We ran r2SCAN+rVV10 on the Fm-3m Al(111)/I-4 Ti3Ge(101) interface and found that its ideal work of separation (W_sep) is 3.25 J/m², its shortest film–substrate distance is 2.55 angstrom and its Φ(film) − Φ(substrate) is 0.170 eV.
When the F-43m CdSe(100)/P4/nmm PrOI(001) interface is calculated with r2SCAN+rVV10, the ideal work of separation (W_sep) is 0.201 J/m², the shortest film–substrate distance is 3.40 angstrom and the potential step due to the interface dipole is 0.363 eV.
When the P-421m BaSe3(001)/C2221 Y3TaO7(010) interface is calculated with r2SCAN+rVV10, the ideal work of separation (W_sep) is 0.836 J/m², the shortest film–substrate distance is 2.40 angstrom and the potential step due to the interface dipole is -0.0583 eV.
We ran r2SCAN+rVV10 on the Fm-3m ThSe(100)/I41/amd YSi2(001) interface, lattice match 2 and found that its ideal work of separation (W_sep) is 1.31 J/m², its shortest film–substrate distance is 2.95 angstrom and its Φ(film) − Φ(substrate) is -1.79 eV.